compound, symmetry, system, functional, length of the most stretched Al–Al bond at 15% tensile strain [Å]
NbAl3, I4/mmm, "D022 structure, in uniaxial strain normal to (100), lateral lattice held", r²SCAN, 2.921